Within r²SCAN, As4Pt4Ti3 (P-43m) is found to have a net spin moment of 0.00 μB/atom.
Within GGA-PBE, IrSiTi (Pnma) is found to have a net spin moment of 0.00 μB/atom.
Hf2Rh3Sn3 (P63/mcm) was studied in r²SCAN (remark: the magnetic order is undecided), where its net spin moment equals 0.03 μB/atom.
Within r²SCAN, Ba2FeRuO6 (Fm-3m) is found to have a net spin moment of 0.00 μB/atom.
Re3RuY2 (R-3m) was studied in r²SCAN, where its net spin moment equals 0.00 μB/atom.
AlLiS2 (Pna21) was studied in r2SCAN+rVV10, where its net spin moment equals 0.00 μB/atom.
Within r2SCAN+rVV10, CuAlP2Se6 (R3) is found to have a net spin moment of 0.00 μB/atom.
F6GaGd (R-3) was studied in r2SCAN+rVV10, where its net spin moment equals 0.88 μB/atom.
Within r²SCAN, Hf3Ta5V16 (P-43m) (remark: the magnetic order is undecided) is found to have a net spin moment of 0.23 μB/atom.
F3OP (R3m) was studied in GGA-PBE, where its net spin moment equals 0.00 μB/atom.
Within GGA-PBE, BIrY (P42/mmc) is found to have a net spin moment of 0.00 μB/atom.
Within r²SCAN, EuO3Sc (R3c) is found to have a net spin moment of 1.20 μB/atom.
SrMoCl4 (P4/mmm) was studied in rev-vdW-DF2, where its net spin moment equals 0.00 μB/atom.
Br5IrLa4 (C2/m) was studied in r2SCAN+rVV10 (remark: the magnetic order is undecided), where its net spin moment equals 0.13 μB/atom.
Within r²SCAN, Ba2PbPd2 (P4/mbm) is found to have a net spin moment of 0.00 μB/atom.
BNi2 (I4/mcm) was studied in GGA-PBE, where its net spin moment equals 0.00 μB/atom.
Within GGA-PBE, AgInLi2 (F-43m) is found to have a net spin moment of 0.00 μB/atom.
Cd2Pd2U (I4/mmm) was studied in r²SCAN, where its net spin moment equals 0.00 μB/atom.
Within r2SCAN+rVV10, Ba3ClH4 (P-31m) is found to have a net spin moment of 0.00 μB/atom.
CoFeO2 (P21/m) was studied in r²SCAN, where its net spin moment equals 0.00 μB/atom.
Within r²SCAN, LiTi2O2 (R-3m) is found to have a net spin moment of 0.00 μB/atom.
Within GGA-PBE, LuRu2Si2 (I4/mmm) is found to have a net spin moment of 0.00 μB/atom.
Within GGA-PBE, Co3Ga2IrV2 (P-4m2) is found to have a net spin moment of 0.50 μB/atom.
Within GGA-PBEsol, CaCrF6Na (P-31c) (remark: the magnetic order is undecided) is found to have a net spin moment of 0.33 μB/atom.